First-principles data

PtCuZn (space group I4mm) was studied in PET-OMat-S (machine-learned potential), where its stiffness matrix element C44 equals 91.38 GPa, its ν (Hill average) equals 0.365, its isotropic aggregate VP equals 4.083 km s⁻¹, its polycrystalline shear wave velocity equals 1.883 km s⁻¹ and its elastic Debye temperature θD equals 263.8 K. SrPbBr3Cl (space group Pmm2) was studied in r2SCAN, where its cell volume per atom equals 32.6 Å³ per atom. Within r2SCANh, GaIn₃PAs₃ (space group Cm) is found to have a calculated bandgap energy of 0.74 eV. Within AM05, InGa₃As₂P₂ (space group Amm2) (remark: doubtful: it includes the strain energy of another functional's geometry) is found to have an E_form of -0.30 eV atom⁻¹. Ag₂SnPbBr₆ (space group Cm) (+1% (001) biaxial strain) was studied in r2SCAN, where its longest Br bond length in the first coordination shell equals 3.415 Å and its perpendicular strain ε⊥ along the (001) normal equals -1.026 %. Within HSE06, phi-AgIn₂ (-3% (110) biaxial strain) is found to have a lowest zone-center optical phonon frequency (negative if imaginary) of 49.11 cm⁻¹. Within PBEsol, Ga₃BP₄ (space group R3m) (at p = 10 GPa) is found to have a cell volume per atom of 16.4 Å³ per atom. Ni₃Sb (space group I4/mmm) was studied in PBEsol, where its bulk modulus B0 equals 194 GPa. CaHP (space group Pnma) was studied in PBEsol (remark: doubtful), where its mean high-frequency relative permittivity equals 8.348 and its orientationally averaged refractive index in the long-wavelength limit equals 2.889. Ge2Sn4SiC (space group Amm2) (+1.6% uniaxial strain along [100]) was studied in r2SCAN (remark: without LO-TO splitting), where its highest phonon wavenumber at q = 0 (without LO–TO splitting) equals 492 cm⁻¹. Within PBEsol+SOC, MoAu₅ (space group P2/m) is found to have a net spin moment of 0.34 μ_B/atom. Within BEEF-vdW, Zr₃NbPd₈ (space group C2/m) is found to have an E_form of -0.64 eV atom⁻¹. Within MN15-L, KAlS2 (space group I-42d) is found to have a calculated bandgap energy of 4.56 eV. Within r2SCAN, In2N (space group P63mc) is found to have a density of 7.815 g/cm^3, an average nearest-neighbor distance ⟨dNN⟩ of 2.378 Å, a lattice constant a of 3.396 Å, a unit cell dimension c of 10.37 Å and an avg. NN distance at the In site (3 neighbors) of 2.382 Å. Ga₂Al₂P₃As (space group Pmm2) was studied in HSE06 (remark: doubtful: it includes the strain energy of another functional's geometry), where its E_form equals -0.60 eV atom⁻¹. ScNi₂Si₂ (space group I4/mmm) was studied in HISS, where its cell volume per atom equals 13.5 Å³ per atom. CaNiAuSi2 (space group I-4m2) was studied in HSE12s, where its N(E) within ~0.2 eV of EF equals 0.363 states/eV per atom, its polycrystalline shear modulus in the Voigt-Reuss-Hill approximation equals 47.48 GPa, its E_Hill equals 124.3 GPa, its stiffness matrix element C11 equals 175.9 GPa, its stiffness matrix element C12 equals 50.65 GPa and its stiffness matrix element C13 equals 85.62 GPa. W₂RhAg (space group I4/mmm) was studied in MACE-MPA-0 (machine-learned potential), where its lowest zone-center optical phonon frequency (negative if imaginary) equals 89.57 cm⁻¹. Within HSEsol, CdHgSn₂Se₂ (space group Pm) is found to have a calculated bandgap energy of 0.00 eV. ScNbC₂ (space group R-3m) (in the TiNbC₂ lattice) was studied in r2SCAN, where its basal-plane ρe-ph at room temperature equals 15.18 μΩ·cm, its phonon-induced electrical resistivity in the c direction at room temperature equals 13.76 μΩ·cm, its electron-phonon coupling constant λ equals 0.201 and its electronic mean free path ℓ at room temperature equals 20.84 nm. Hg₃ZnTe₄ (space group Pm) (-3.6% strain applied along the [100] axis) was studied in PBE0-1/3, where its calculated bandgap energy equals 1.67 eV. Within r2SCAN, Mg₄CdZnO₆ (space group P2/m) is found to have a direction-averaged hole mass mh (harmonic mean) of 1.128 m_e. Within r2SCAN, LuF₃ (lutetium(III) fluoride) (space group Pm-3m) (initially R-3c) is found to have a density of 4.964 g/cm^3, an average nearest-neighbor distance ⟨dNN⟩ of 2.133 Å, a lattice constant a of 4.265 Å and a shortest interatomic distance involving Lu of 2.133 Å. As measured, LuF3 (Pnma) has a density of 8.3 g/cm³. Hg₂SeS (space group Cmmm) was studied in HSE06 (remark: doubtful: the gap is so narrow that the bands may be inverted), where its me* equals 0.03 m_e.